First-principles data

Q: What does r2SCAN give for the Pb_Sb defect (4-fold site) in BaPdZnSb2 (Cmme, orthorhombic) (1 in 12)?
A: The D(E) averaged from about 0.4 eV below to about 0.4 eV above E_F is 0.270 states/eV per atom.

Q: What does HSE06+D3(BJ) give for the As_S defect (site 1 of 2) in ordered ZrS0.5Se1.25Te0.25 (P3m1, trigonal) (1 in 6)?
A: The substitution energy is 2.89 eV.